Computed values

## β-N$_4$Si$_3$ [P6$_3$/m, hexagonal], Pt$_\text{i}$ defect, charge +1, spin 1/2, about Ci symmetry, nucleus: N with 3 Si at 1.74 to 1.75 Å, 2.67 Å from the atom with the most spin, mean of 2 alike
r²SCAN on HSE06 geometries results
remark: in a test radical the isotropic part was over 25% off the all-electron value
isotropic ¹⁴N hfcc: -1.92 MHz
b(¹⁴N) in A∥ = a + 2b: -0.28 MHz